DFT results

RPBE on rescaled r2SCAN geometries run on vanadium(IV) carbide (VC) [Fm-3m], oxygen trapped by the vanadium vacancy (remark: not checked against measurements; run without spin, though r2SCAN would give the crystal moments; the lone vacancy reconstructs, with host C displaced off the lattice sites) finished: log10 of the vacancy-to-host-atom ratio at which half of the oxygen is trapped at 100 °C = -41.8, log10 of the vacancy-to-host-atom ratio at which half of the oxygen is trapped at 400 °C = -22.8, log10 of the vacancy-to-host-atom ratio at which half of the oxygen is trapped at 800 °C = -14.0